Computed values

With r²SCAN+rVV10, we obtain for the reaction MoCl5 → MoCl4* + Cl* at a full inhibitor layer of butanethiol (bound by BuSH + F* → C4H9S* + HF; 4.2 per nm²) on a-HfO2 with 6.7 F/nm² (1.19 nm² cell) (remark: not checked against measurements; one patch of a glass that a learned potential made; the slab has a lower form) a reaction energy to the adsorbed products, relative to the separated reactants of -1.59 eV. Calculations on MoO2Cl2 adsorbed on TiN(111) slab with F adatoms filling all the positions that would continue the N sublattice (0.93 nm² cell) with r²SCAN+rVV10 (remark: includes a rearrangement of the surface) yield a supercell dipole moment change due to adsorption, positive when the positive end points to the vacuum of -0.68 e Å, an adsorbate-induced work function shift of 1.31 eV, a zero-point energy (ZPE) contribution to the adsorption energy of 0.03 eV and an adsorption entropy ΔS_ads at 250 °C and 1 bar, harmonic approximation of -185 J/(mol K).